r2SCAN+rVV10 with HSE06 band edges gives tetragonal pentavanadium trisilicide (100)/trigonal tellurium(10-10) (remark: this method failed a lab check: a barrier's change between two metals on one substrate) an electron barrier of 0.524 eV and a hole barrier of -0.112 eV.
r2SCAN+rVV10 with HSE06 band edges gives I4/m Hf5Te4(110) on P4/nmm CaHI(001) (remark: this method failed a lab check: a barrier's change between two metals on one substrate) an electron barrier of 0.489 eV and a hole barrier of 3.43 eV.
r2SCAN+rVV10 with HSE06 band edges predicts that orthorhombic copper diselenide (010)/rhombohedral zinc silicate (11-20) (remark: this method failed a lab check: a barrier's change between two metals on one substrate) has an electron barrier of 2.02 eV and a hole barrier of 2.83 eV.
r2SCAN+rVV10 with HSE06 band edges predicts that orthorhombic zirconium digermanide (021)/trigonal GST(0001) (remark: this method failed a lab check: a barrier's change between two metals on one substrate) has an electron barrier of 0.0822 eV and a hole barrier of 0.251 eV.
r2SCAN+rVV10 with HSE06 band edges predicts that Cmcm SrSn(111) on Fm-3m SrS(100) (remark: this method failed a lab check: a barrier's change between two metals on one substrate) has an electron barrier of 0.707 eV and a hole barrier of 2.71 eV.
r2SCAN+rVV10 with HSE06 band edges gives V(110) on MgAl2O4(001) (spinel structure) an electron barrier of 2.18 eV.
r2SCAN+rVV10 with HSE06 band edges predicts that hexagonal molybdenum phosphide (0001)/trigonal silica(10-10) (remark: this method failed a lab check: a barrier's change between two metals on one substrate) has an electron barrier of 3.32 eV and a hole barrier of 4.55 eV.
r2SCAN+rVV10 with HSE06 band edges predicts that Ga(010) on Y2O3(110) (bixbyite structure) has an electron barrier of 1.79 eV.
r2SCAN+rVV10 with HSE06 band edges gives cubic yttrium hexaboride (111)/cubic beryllium telluride (110) (remark: this method failed a lab check: a barrier's change between two metals on one substrate) an electron barrier of 1.43 eV and a hole barrier of 0.950 eV.
r2SCAN+rVV10 with HSE06 band edges predicts that hexagonal magnesium(10-10)/tetragonal iron(II) fluoride (110), lattice match 3 (remark: this method failed a lab check: a barrier's change between two metals on one substrate) has an electron barrier of 1.61 eV and a hole barrier of 2.10 eV.
r2SCAN+rVV10 with HSE06 band edges predicts that cubic silver(111)/rhombohedral RbLaS2(0001) (remark: this method failed a lab check: a barrier's change between two metals on one substrate) has an electron barrier of 3.07 eV and a hole barrier of 0.355 eV.
r2SCAN+rVV10 with HSE06 band edges predicts that cubic lanthanum monotelluride (100)/cubic lead fluoride (110) (remark: this method failed a lab check: a barrier's change between two metals on one substrate) has an electron barrier of 1.54 eV and a hole barrier of 3.88 eV.
r2SCAN with HSE06 band edges predicts that HfC on GaSb(110) (remark: this method failed a lab check: a barrier's change between two contacts on one III–V crystal; this method failed a lab check: a barrier's change between two nitrides or other such compounds on Si or Ge) has an electron barrier of 0.663 eV and a hole barrier of -0.125 eV.
r2SCAN+rVV10 with HSE06 band edges gives P42/mnm TaO2(100) on F-43m BN(110) (remark: this method failed a lab check: a barrier's change between two metals on one substrate) an electron barrier of 3.39 eV and a hole barrier of 2.40 eV.
r2SCAN+rVV10 with HSE06 band edges gives Fm-3m Al(100) on Fddd BaAu2P4(111), fit 3 (remark: this method failed a lab check: a barrier's change between two metals on one substrate) an electron barrier of 0.347 eV and a hole barrier of 0.420 eV.
r2SCAN+rVV10 with HSE06 band edges predicts that hexagonal rhenium(0001)/orthorhombic scandium aluminate (100) (remark: this method failed a lab check: a barrier's change between two metals on one substrate) has an electron barrier of 2.25 eV and a hole barrier of 4.29 eV.